Calculated properties

Crystal  Space group  Theory  Result
Ca<sub>2</sub>NiIr<sub>4</sub>Ge<sub>3</sub>  P-4m2  r²SCAN  modulus of the Ni atomic spin moment with SO coupling 0.43 Bohr magnetons; total m<sub>s</sub> (with SOC) 0.50 μB per formula unit
NpZr<sub>3</sub>N<sub>6</sub>  R-3  r²SCAN  modulus of the Np atomic spin moment with SO coupling 0.99 Bohr magnetons
NiRh3Pt  C2/m  r²SCAN  modulus of the Ni atomic spin moment with SO coupling 0.93 Bohr magnetons; modulus of the Pt atomic spin moment with SO coupling 0.19 Bohr magnetons; total m<sub>s</sub> (with SOC) 1.83 μB per formula unit
Rh<sub>2</sub>Pt<sub>8</sub>Zn  C2/m  r²SCAN  modulus of the Rh atomic spin moment with SO coupling 0.26 Bohr magnetons; modulus of the Pt atomic spin moment with SO coupling 0.06 Bohr magnetons; total m<sub>s</sub> (with SOC) 0.99 μB per formula unit
BiFeF<sub>6</sub>  R-3  r²SCAN+U  modulus of the Fe atomic spin moment with SO coupling 4.09 Bohr magnetons
RbScPuBr<sub>6</sub>  P-31c  r²SCAN+U  modulus of the Sc atomic spin moment with SO coupling 0.31 Bohr magnetons; modulus of the Pu atomic spin moment with SO coupling 5.11 Bohr magnetons; total m<sub>s</sub> (with SOC) 5.86 μB per formula unit
BiPuO<sub>4</sub>  I4<sub>1</sub>/amd  r²SCAN+U  modulus of the Pu atomic spin moment with SO coupling 3.22 Bohr magnetons; total m<sub>s</sub> (with SOC) 3.03 μB per formula unit
RbMnScTe<sub>3</sub>  Cmcm  r²SCAN+rVV10  modulus of the Mn atomic spin moment with SO coupling 4.18 Bohr magnetons
Hf<sub>2</sub>ZrCo  Cmcm  r²SCAN  modulus of the Co atomic spin moment with SO coupling 0.84 Bohr magnetons
CuAuF<sub>6</sub>  R-3  r²SCAN  modulus of the Cu atomic spin moment with SO coupling 0.94 Bohr magnetons; modulus of the Au atomic spin moment with SO coupling 0.68 Bohr magnetons
V<sub>3</sub>Te<sub>2</sub>Se<sub>2</sub>  C2/m  r²SCAN  modulus of the V atomic spin moment with SO coupling 1.97 Bohr magnetons
Pu<sub>3</sub>Ga<sub>4</sub>Al<sub>7</sub>  C2/m  r²SCAN  modulus of the Pu atomic spin moment with SO coupling 4.86 Bohr magnetons
Cs<sub>3</sub>TlCo<sub>2</sub>F<sub>8</sub>  P-3m1  r²SCAN+U  modulus of the Co atomic spin moment with SO coupling 2.49 Bohr magnetons
K<sub>2</sub>UPu<sub>2</sub>Se<sub>6</sub>  C2/m  r²SCAN+rVV10  modulus of the U atomic spin moment with SO coupling 1.89 Bohr magnetons; modulus of the Pu atomic spin moment with SO coupling 4.62 Bohr magnetons; total m<sub>s</sub> (with SOC) 11.58 μB per formula unit
NiMn<sub>3</sub>Sn<sub>2</sub>(PO<sub>4</sub>)<sub>6</sub>  P1  r²SCAN+U  modulus of the Ni atomic spin moment with SO coupling 1.71 Bohr magnetons
SrPuBr4  R-3m  r²SCAN+rVV10  modulus of the Pu atomic spin moment with SO coupling 5.45 Bohr magnetons; total m<sub>s</sub> (with SOC) 5.87 μB per formula unit